Sr12MgCo5Si12O42 (space group #1)
functional: r2SCAN+U
heat of formation: -3.07 eV/atom